Within r²SCAN, Sc3Cu4Si4 (space group Immm) is found to have an average Bader volume of Sc of 11.2 Å3, an average Bader volume of Cu of 15.6 Å3 and an average Bader volume of Si of 18.5 Å3.
Cs3Y2ThS6 (space group C2/m) was studied in r2SCAN+rVV10, where its average Bader volume of Cs equals 35.3 Å3, its average Bader volume of Y equals 15.1 Å3, its average Bader volume of Th equals 21.6 Å3 and its average Bader volume of S equals 31.9 Å3.
LaCoSi3 (space group I4mm) was studied in r²SCAN, where its average Bader volume of La equals 19.6 Å3, its average Bader volume of Co equals 14.7 Å3 and its average Bader volume of Si equals 16.5 Å3.
Within r²SCAN, Sc3ZrRh4 (space group R-3m) is found to have an average Bader volume of Sc of 10.2 Å3, an average Bader volume of Zr of 13.1 Å3 and an average Bader volume of Rh of 22.9 Å3.
Within r²SCAN, Ti5C4O (space group R-3m) is found to have an average Bader volume of Ti of 7.9 Å3, an average Bader volume of C of 12.5 Å3 and an average Bader volume of O of 11.6 Å3.
Within r²SCAN, Y3ScS6 (space group R-3) is found to have an average Bader volume of Y of 15.1 Å3, an average Bader volume of Sc of 10.0 Å3 and an average Bader volume of S of 31.7 Å3.
Within r2SCAN+rVV10, Sr2PtBr (space group P21/m) is found to have an average Bader volume of Sr of 20.9 Å3, an average Bader volume of Pt of 37.1 Å3 and an average Bader volume of Br of 39.5 Å3.
Pb4Hf2Sb2O13 (space group Imm2) was studied in r²SCAN, where its average Bader volume of Pb equals 21.9 Å3, its average Bader volume of Hf equals 9.9 Å3, its average Bader volume of Sb equals 8.9 Å3 and its average Bader volume of O equals 13.7 Å3.
Within r²SCAN, Ba4YCuW2O12 (space group P4/mmm) is found to have an average Bader volume of Ba of 22.4 Å3, an average Bader volume of Y of 11.7 Å3, an average Bader volume of Cu of 11.1 Å3, an average Bader volume of W of 8.5 Å3 and an average Bader volume of O of 13.3 Å3.
Within r²SCAN, Sr2Mg2Pt (space group C2/c) is found to have an average Bader volume of Sr of 23.9 Å3, an average Bader volume of Mg of 22.9 Å3 and an average Bader volume of Pt of 54.1 Å3.
Within r²SCAN, BaNiCrS3 (space group Cmcm) is found to have an average Bader volume of Ba of 24.9 Å3, an average Bader volume of Ni of 11.5 Å3, an average Bader volume of Cr of 10.5 Å3 and an average Bader volume of S of 24.3 Å3.
Au2Ge3 (space group P63/mmc) was studied in r²SCAN, where its average Bader volume of Au equals 22.5 Å3 and its average Bader volume of Ge equals 18.4 Å3.